Computed values

| crystal | symmetry | method | remark | formation energy [eV per atom] |
|---|---|---|---|---|
| YNiGa₂ | Cmcm | GGA-PBEsol | - | -0.7 |
| Sr₄Zn₄BiAs₃F₄ | I4mm | SevenNet-0 (machine-learned potential) | - | -1.8 |
| BeZnGe₂As₄ | I4̄2m | r2SCAN+SOC | doubtful: it includes the strain energy of another functional's geometry | -0.2 |
| Ti8Al2C3NO2 | Cm | r2SCAN+rVV10 | doubtful: it includes the strain energy of another functional's geometry | -1.6 |
| CdZn₂STeSe | Cm | r²SCAN | - | -0.7 |
| TiIn₃Al₄N₈ | P3m1 | PET-OMat-S (machine-learned potential) | - | -0.8 |
| Sr₃Cu₂Ga₇ | C2/m | HSE | doubtful: it includes the strain energy of another functional's geometry | -0.4 |
| Sr₂SiF₈ | C2/m | PET-MAD-S 1.6 (machine-learned potential) | - | -3.9 |